{"formula": "α-cristobalite SiO2(101) with 4.9 Si-CH3 per nm²", "case": "surface C atom (bonded to 3 H, and to N of the adsorbate; 1.1 Å above the adsorbate-free surface's top heavy atom) beside reacted NF3 (split into CH3F2N (with CH3 from the slab, with no bond to the surface) and F (on Si)), coverage 0.61 per nm²", "xc": "r2SCAN on r2SCAN+rVV10 geometries", "remark": "other products may be lower", "ground-state partial charge on C from Bader analysis [e]": 0.28, "Bader charge on C in the core-hole state, including the charge of the hole [e]": -0.81}